First-principles data

DFT (PBEsol) gives a neutral molybdenum interstitial (Mo_{i}) in Mo1 P1 (P3m1, No. 156) (36-atom cell) a largest host-atom relaxation distance of 1.997 Å.
DFT (PBEsol) predicts that a neutral Si interstitial in CoNiSi4 (P-1) (36-atom cell) has a largest host-atom relaxation distance of 0.316 Å.
DFT (PBE) gives a neutral carbon interstitial (C_{i}) in C2 Hg1 Ti2 (P4mm, No. 99) (40-atom cell) a largest host-atom relaxation distance of 0.483 Å.
DFT (PBE) gives a neutral zinc interstitial (Zn_{i}) in Mg1 O4 Zn3 (R3m, No. 160) (32-atom cell) a largest host-atom relaxation distance of 0.200 Å.
DFT (PBE) predicts that a neutral nitrogen vacancy (V_{N}) (site 3 of 4) in Al1 B1 N2 (Cm, No. 8) (under -0.5% of biaxial strain in the (001) plane (on the ordered crystal's own axes), 32-atom cell) has a largest host-atom relaxation distance of 0.616 Å.
DFT (PBE) predicts that a neutral silicon vacancy (V_{Si}) (site 3 of 3) in C2 Ge3 Si3 Sn2 (P1, No. 1) (30-atom cell) has a largest host-atom relaxation distance of 1.911 Å.
DFT (PBEsol) gives a neutral Cu interstitial in wurtzite CdTe (P63mc) (36-atom cell) a largest host-atom relaxation distance of 0.076 Å.
DFT (PBEsol) predicts that a neutral phosphorus interstitial (P_{i}) in Ga1 O4 P1 (I-4, No. 82) (30-atom cell) has a largest host-atom relaxation distance of 1.736 Å.
DFT (PBEsol) gives a neutral lanthanum interstitial (La_{i}) in La5 Sb3 (P6_3/mcm, No. 193) (32-atom cell) (remark: doubtful: the result may have an error that comes from the set-up or the analysis) a largest host-atom relaxation distance of 2.334 Å.
DFT (PBE) predicts that a neutral B vacancy (9-fold site) in TiFeB2 (Pmn21) (32-atom cell) (remark: not the ground state) has a largest host-atom relaxation distance of 0.062 Å.
DFT (PBE) gives a neutral zirconium interstitial (Zr_{i}) in O6 Pb2 Ti1 Zr1 (I4mm, No. 107) (30-atom cell) a largest host-atom relaxation distance of 1.187 Å.
DFT (PBE) predicts that a neutral Pt interstitial in Pt5CdAs (P4/mmm) (28-atom cell) has a largest host-atom relaxation distance of 0.127 Å.
DFT (r2SCAN) predicts that neutral oxygen in an interstitial position (O_{i}) in N8 Si5 Sn1 (R-3m, No. 166) (28-atom cell) has a largest host-atom relaxation distance of 0.477 Å.
DFT (PBEsol) gives neutral hydrogen in an interstitial position (H_{i}) in Hf3 O8 Ti1 (I-42m, No. 121) (24-atom cell) a largest host-atom relaxation distance of 0.379 Å.
DFT (PBE) gives a neutral nitrogen interstitial (N_{i}) in Hf1 N1 Ti1 (Cmmm, No. 65) (24-atom cell) a largest host-atom relaxation distance of 0.120 Å.
DFT (PBEsol) gives a neutral O interstitial in Hf5ZrN6 (P2/m) (24-atom cell) a largest host-atom relaxation distance of 0.247 Å.